- O at a Σ = 5 (001) twist boundary in fcc Rh, 1 solute atom per 0.72 nm²: RPBE (remark: the same calculation in r2SCAN missed its lab check) segregation energy from an interstitial site in bulk Rh (negative if bound) (most stable site) -1.27 eV